Computed values

When CaPd3B in P4mm (shear strain of +1.5% between the [001] and [110] directions) is calculated with mBEEF, the N(E) within ~0.2 eV of EF is 0.383 states/eV per atom, the energy relative to the unstrained structure is 0.188 meV atom⁻¹ and the τ_shear is 0.197 GPa.
We ran DFT (r2SCAN) on Cr2Ta2C3 in C2/m (+3% biaxial strain in the (010) plane) (remark: without LO-TO splitting) and found that its ω_max(Γ) is 693 cm⁻¹.